Compound & Space group & System & Theory & Remark & Result \\
\hline
rock-salt hafnium(IV) carbide & No. 225 & ε$_{biax}$ = +1% in the (110) plane, all other strains zero & DFT (r2SCAN) & - & density of states within about 0.2 eV of the Fermi level 0.122 states/eV per atom; Drude plasma energy (mean over directions) 3.666 eV; resistivity times mean free path, ρλ (mean over directions) 28.23 10⁻¹⁶ Ω m²; energy relative to the unstrained cell 4.745 meV/atom; mean in-plane stress, positive in tension 5.931 GPa \\
cubic NbIr$_3$ & No. 221 & - & DFT (PBEsol) & - & density of states within about 0.2 eV of the Fermi level 0.391 states/eV per atom; mean Fermi velocity 6.075 10⁵ m/s; shear modulus (Hill average) 223.8 GPa; Young's modulus (Hill average) 553.2 GPa; elastic constant C11 574.1 GPa; elastic constant C12 236.5 GPa \\
PtCu3 & Pm-3m & at 6 GPa & PW91 & doubtful & density of states within about 0.2 eV of the Fermi level 0.427 states/eV per atom; mean Fermi velocity 5.541 10⁵ m/s \\
rock-salt lutetium monosulfide & - & - & DFT (PBE) & - & density of states within about 0.2 eV of the Fermi level 0.431 states/eV per atom; mean Fermi velocity 9.011 10⁵ m/s; Drude plasma energy (mean over directions) 7.408 eV; resistivity times mean free path, ρλ (mean over directions) 9.164 10⁻¹⁶ Ω m² \\
tetragonal NiCuAl$_2$ & No. 123 & - & DFT (LDA) & - & density of states within about 0.2 eV of the Fermi level 0.214 states/eV per atom; mean Fermi velocity 9.497 10⁵ m/s; shear modulus (Hill average) 79.54 GPa; Young's modulus (Hill average) 207.0 GPa; elastic constant C11 229.6 GPa; elastic constant C12 146.8 GPa \\
trigonal MoZr$_2$C$_2$N & No. 156 & - & DFT (LDA) & - & density of states within about 0.2 eV of the Fermi level 0.365 states/eV per atom \\
hcp elemental magnesium & No. 194 & - & DFT (LDA) & - & density of states within about 0.2 eV of the Fermi level 0.409 states/eV per atom; mean Fermi velocity 9.655 10⁵ m/s \\
cubic RhIn$_3$ & No. 221 & - & DFT (PBE) & doubtful & density of states within about 0.2 eV of the Fermi level 0.683 states/eV per atom \\